Computed values

formula & space group & theory & volume [Å³/atom] \\
\hline
Zr4Ti7MnV4 & I4mm & DFT-PBEsol & 16.6 \\
Ag2BiSbF8 & I4/mmm & PBEsol+D3(BJ) & 14.4 \\